formula, case, method, remark, result
amorphous In-Zn mixed oxide with a molar In-to-Zn ratio of 1:1, "In atom (bonded to 5 O; 1.81 Å from the defect) at an O vacancy (charge +2; the missing O was bonded to 4 In; nearest metals In at 1.8 Å, In at 2.3 Å, In at 2.7 Å, In at 2.7 Å and In at 3.4 Å)", HSE06 on r²SCAN geometries, "such values missed their lab check, which had only other elements; a learned potential made the glass; the structure isn't a minimum in HSE06; includes a lasting rearrangement of the glass", quadrupole coupling C_Q of ¹¹⁵In -329 MHz
a-InGaZnO4 at a low density of 4.75 g/cm³, "In atom (bonded to 5 O; 3.38 Å from the defect) at an O vacancy (charge 0; the missing O was bonded to 2 In and 1 Ga; nearest metals In at 1.5 Å, Ga at 1.9 Å, Zn at 3.0 Å, In at 3.1 Å and Ga at 3.4 Å)", r²SCAN, "such values missed their lab check, which had only other elements; a learned potential made the glass; includes a lasting rearrangement of the glass", quadrupole coupling C_Q of ¹¹⁵In -92 MHz; field-gradient asymmetry η 0.46
amorphous In-Ga mixed oxide with a molar In-to-Ga ratio of 3:1, "In atom (bonded to 5 O at 2.10 to 2.18 Å), quenched sample no. 4, free of defects", HSE06 on r²SCAN geometries, "such values missed their lab check, which had only other elements; a learned potential made the glass", quadrupole coupling C_Q of ¹¹⁵In 150 MHz
a-InGaZnO (In:Ga:Zn = 2:2:1), "In atom (bonded to 5 O; 3.59 Å from the defect) at interstitial H (charge -1; as H on metal; nearest metals In at 1.8 Å, Ga at 1.9 Å, Zn at 3.3 Å, In at 3.4 Å and In at 3.4 Å)", LAK on r²SCAN geometries, "such values missed their lab check, which had only other elements; a learned potential made the glass; usually not the lowest form at this charge; includes a lasting rearrangement of the glass", quadrupole coupling C_Q of ¹¹⁵In -164 MHz
a-InGaZnO (In:Ga:Zn = 2:1:2), "In atom (bonded to 5 O; 3.91 Å from the defect) at interstitial H (charge -1; as H on metal; nearest metals Zn at 1.7 Å, Zn at 1.7 Å, In at 2.7 Å, In at 3.2 Å and Zn at 3.4 Å)", r²SCAN, "such values missed their lab check, which had only other elements; a learned potential made the glass; usually not the lowest form at this charge", quadrupole coupling C_Q of ¹¹⁵In 295 MHz; field-gradient asymmetry η 0.47
a-InGaZnO (In:Ga:Zn = 5:1:3), "In atom (bonded to 5 O; 2.81 Å from the defect) at interstitial H (charge -1; as a hydroxyl; nearest metals Ga at 2.4 Å, Ga at 2.6 Å, Zn at 2.6 Å, In at 2.7 Å and In at 2.8 Å)", LAK on r²SCAN geometries, "such values missed their lab check, which had only other elements; a learned potential made the glass; it may ionize in a larger cell; metals trap two of the electrons, and in HSE06 such forms are almost never as stable as charge +1; includes a lasting rearrangement of the glass", quadrupole coupling C_Q of ¹¹⁵In -132 MHz
amorphous In-Zn oxide (In:Zn = 2:1), "In atom (bonded to 6 O; 3.96 Å from the defect) at interstitial H (charge +1; as a hydroxyl; nearest metals In at 2.6 Å, Zn at 2.6 Å, In at 2.7 Å, In at 3.1 Å and In at 3.2 Å)", LAK on r²SCAN geometries, "such values missed their lab check, which had only other elements; a learned potential made the glass; includes a lasting rearrangement of the glass", quadrupole coupling C_Q of ¹¹⁵In -239 MHz
amorphous-phase In2O3, "In atom (neighbours O at 2.02, 2.11, 2.16, 2.20 and 2.47 Å; nearest metal In at 3.12 Å; 2.2 Å from the defect) at an O vacancy (charge +2; the missing O was bonded to 4 In; nearest metals In at 2.2 Å, In at 2.5 Å, In at 2.9 Å, In at 3.0 Å and In at 3.6 Å)", r²SCAN, "such values missed their lab check, which had only other elements; a learned potential made the glass", quadrupole coupling C_Q of ¹¹⁵In -352 MHz; field-gradient asymmetry η 0.58
a-InGaZnO (In:Ga:Zn = 3:1:2), "In atom (bonded to 5 O at 2.08 to 2.29 Å), quenched sample no. 1, free of defects", r²SCAN, "such values missed their lab check, which had only other elements; a learned potential made the glass", quadrupole coupling C_Q of ¹¹⁵In 248 MHz; field-gradient asymmetry η 0.47
amorphous In-Ga-Zn oxide (In:Ga:Zn = 3:1:1), "In atom (bonded to 5 O; 3.62 Å from the defect) at an O vacancy (charge 0; the missing O was bonded to 3 In; nearest metals In at 1.7 Å, In at 2.0 Å, In at 2.6 Å, Zn at 3.3 Å and In at 3.6 Å)", r²SCAN, "such values missed their lab check, which had only other elements; a learned potential made the glass", quadrupole coupling C_Q of ¹¹⁵In -267 MHz; field-gradient asymmetry η 0.62
a-InGaZnO (In:Ga:Zn = 4:1:1), "In atom (neighbours O at 2.16, 2.20, 2.20, 2.31 and 2.44 Å; H at 1.86 Å; nearest metal In at 3.09 Å; 1.86 Å from the defect) at interstitial H (charge -1; as H on metal; nearest metals In at 1.9 Å, In at 2.2 Å, In at 2.5 Å, In at 2.6 Å and Zn at 3.2 Å)", r²SCAN, "such values missed their lab check, which had only other elements; a learned potential made the glass; usually not the lowest form at this charge; includes a lasting rearrangement of the glass", quadrupole coupling C_Q of ¹¹⁵In 261 MHz; field-gradient asymmetry η 0.70
amorphous In-Ga oxide (In:Ga = 1:1), "In atom (bonded to 6 O at 2.03 to 2.41 Å), defect-free, quenched sample 4", HSE06 on r²SCAN geometries, "such values missed their lab check, which had only other elements; a learned potential made the glass", quadrupole coupling C_Q of ¹¹⁵In -416 MHz
amorphous In-Ga-Zn oxide (In:Ga:Zn = 4:2:3), "In atom (bonded to 6 O; 2.77 Å from the defect) at interstitial H (charge -1; as H on metal; nearest metals Ga at 1.8 Å, In at 1.8 Å, Zn at 2.5 Å, In at 2.8 Å and Ga at 2.8 Å)", LAK on r²SCAN geometries, "such values missed their lab check, which had only other elements; a learned potential made the glass; usually not the lowest form at this charge; the sign means little, as η is near 1", quadrupole coupling C_Q of ¹¹⁵In 127 MHz
amorphous In-Ga-Zn oxide (In:Ga:Zn = 2:1:1), "In atom (bonded to 5 O; to 6 O without the defect; 2.68 Å from the defect) at interstitial H (charge -1; as a hydroxyl; nearest metals In at 2.7 Å, In at 2.8 Å, In at 2.9 Å, Ga at 2.9 Å and Ga at 2.9 Å)", HSE06 on r²SCAN geometries, "such values missed their lab check, which had only other elements; a learned potential made the glass; metals trap two of the electrons, and in HSE06 such forms are almost never as stable as charge +1; includes a lasting rearrangement of the glass", quadrupole coupling C_Q of ¹¹⁵In -374 MHz
a-InGaZnO (In:Ga:Zn = 1:1:4), "In atom (bonded to 6 O at 2.06 to 2.34 Å), quenched sample no. 4, free of defects", HSE06 on r²SCAN geometries, "such values missed their lab check, which had only other elements; a learned potential made the glass", quadrupole coupling C_Q of ¹¹⁵In -266 MHz
a-InGaZnO (In:Ga:Zn = 1:2:1), "In atom (bonded to 6 O at 2.03 to 2.49 Å), quenched sample no. 3, free of defects", r²SCAN, "such values missed their lab check, which had only other elements; a learned potential made the glass", quadrupole coupling C_Q of ¹¹⁵In -406 MHz; field-gradient asymmetry η 0.61